Calculated properties

| Compound | Space group | Functional | Result |
|---|---|---|---|
| SrSeF | Immm | r2SCAN meta-GGA | electron occupation of the 4p subshell per selenium atom 4.6; Se 4p-band center vs. E_F (occupied states) -2.76 eV; electron occupation of the 2p subshell per fluorine atom 5.8; F 2p-band center vs. E_F (occupied states) -5.89 eV |
| MoSiP₃O₁₁ | No. 167 | r²SCAN+U | electron occupation of the 4d subshell per molybdenum atom 4.0; Mo 4d-band center vs. VBM (occupied states) -2.39 eV; electron occupation of the 3p subshell per silicon atom 0.9; Si 3p-band center vs. VBM (occupied states) -7.75 eV; electron occupation of the 3p subshell per phosphorus atom 1.1; P 3p-band center vs. VBM (occupied states) -7.02 eV |
| Rb₂K₂OsO₄ | No. 12 | r2SCAN meta-GGA | electron occupation of the 4p subshell per rubidium atom 5.9; Rb 4p-band center vs. VBM (occupied states) -11.62 eV; electron occupation of the 3p subshell per potassium atom 5.9; K 3p-band center vs. VBM (occupied states) -14.34 eV; electron occupation of the 5d subshell per osmium atom 5.7; Os 5d-band center vs. VBM (occupied states) -3.62 eV |
| BaCuGe | No. 187 | r2SCAN meta-GGA | electron occupation of the 5p subshell per barium atom 6.0; Ba 5p-band center vs. E_F (occupied states) -13.33 eV; electron occupation of the 3d subshell per copper atom 9.7; Cu 3d-band center vs. E_F (occupied states) -2.76 eV; electron occupation of the 4s subshell per germanium atom 1.7; Ge 4s-band center vs. E_F (occupied states) -7.89 eV |
| K2ThTe3O12 | Pnma | r2SCAN meta-GGA | electron occupation of the 5s subshell per tellurium atom 0.7; Te 5s-band center vs. VBM (occupied states) -9.36 eV; electron occupation of the 5p subshell per tellurium atom 1.3; Te 5p-band center vs. VBM (occupied states) -5.39 eV; electron occupation of the 2p subshell per oxygen atom 5.0; O 2p-band center vs. VBM (occupied states) -2.06 eV |
| ordered Hf₀.₅Zr₀.₅Zn | No. 225 | r2SCAN meta-GGA | electron occupation of the 5d subshell per hafnium atom 3.5; Hf 5d-band center vs. E_F (occupied states) -1.86 eV; electron occupation of the 4d subshell per zirconium atom 3.6; Zr 4d-band center vs. E_F (occupied states) -1.84 eV; electron occupation of the 3d subshell per zinc atom 9.9; Zn 3d-band center vs. E_F (occupied states) -7.37 eV |
| La₂Ir₃PdAl₄ | No. 115 | r2SCAN meta-GGA | electron occupation of the 4d subshell per palladium atom 9.3; Pd 4d-band center vs. E_F (occupied states) -3.97 eV; electron occupation of the 3p subshell per aluminum atom 2.0; Al 3p-band center vs. E_F (occupied states) -3.36 eV |
| DyNiAl₂ | No. 63 | r2SCAN meta-GGA | electron occupation of the 5d subshell per dysprosium atom 2.2; Dy 5d-band center vs. E_F (occupied states) -2.22 eV; electron occupation of the 3d subshell per nickel atom 8.9; Ni 3d-band center vs. E_F (occupied states) -2.17 eV; electron occupation of the 3p subshell per aluminum atom 2.3; Al 3p-band center vs. E_F (occupied states) -2.84 eV |
| Cs₂KYbF₆ | No. 225 | r2SCAN meta-GGA | electron occupation of the 5p subshell per cesium atom 5.9; Cs 5p-band center vs. VBM (occupied states) -6.79 eV; electron occupation of the 3p subshell per potassium atom 6.0; K 3p-band center vs. VBM (occupied states) -11.04 eV; electron occupation of the 5d subshell per ytterbium atom 1.1; Yb 5d-band center vs. VBM (occupied states) -3.70 eV |
| Ta3MnGa2C2 | P3m1 | r2SCAN meta-GGA | electron occupation of the 4p subshell per gallium atom 2.3; Ga 4p-band center vs. E_F (occupied states) -3.58 eV; electron occupation of the 2p subshell per carbon atom 3.3; C 2p-band center vs. E_F (occupied states) -5.25 eV |
| Ba₅Bi₂P | No. 15 | r²SCAN+rVV10 | electron occupation of the 3p subshell per phosphorus atom 5.0; P 3p-band center vs. E_F (occupied states) -1.63 eV |
| ordered Mg₃In₀.₅Ga₀.₅ | No. 123 | r2SCAN meta-GGA | electron occupation of the 5s subshell per indium atom 1.7; In 5s-band center vs. E_F (occupied states) -5.61 eV; electron occupation of the 5p subshell per indium atom 3.5; In 5p-band center vs. E_F (occupied states) -2.50 eV; electron occupation of the 4s subshell per gallium atom 1.7; Ga 4s-band center vs. E_F (occupied states) -6.09 eV |
| NbMnGa2 | P4/mmm | r2SCAN meta-GGA | electron occupation of the 4d subshell per niobium atom 4.6; Nb 4d-band center vs. E_F (occupied states) -2.54 eV; electron occupation of the 3d subshell per manganese atom 5.6; Mn 3d-band center vs. E_F (occupied states) -2.81 eV; electron occupation of the 4s subshell per gallium atom 1.0; Ga 4s-band center vs. E_F (occupied states) -7.40 eV |
| LTO Nd₂NiO₄ | - | r²SCAN+U | electron occupation of the 5d subshell per neodymium atom 1.3; Nd 5d-band center vs. VBM (occupied states) -3.64 eV; electron occupation of the 3d subshell per nickel atom 8.2; Ni 3d-band center vs. VBM (occupied states) -2.95 eV; electron occupation of the 2p subshell per oxygen atom 5.0; O 2p-band center vs. VBM (occupied states) -3.14 eV |
| Ni2RuIrAl4 | R-3m | r2SCAN meta-GGA | electron occupation of the 3p subshell per aluminum atom 2.2; Al 3p-band center vs. E_F (occupied states) -4.86 eV |
| KMn₂Cr₃Te₈ | No. 12 | r²SCAN+rVV10 | electron occupation of the 5s subshell per tellurium atom 1.8; Te 5s-band center vs. E_F (occupied states) -11.14 eV; electron occupation of the 5p subshell per tellurium atom 4.6; Te 5p-band center vs. E_F (occupied states) -2.74 eV |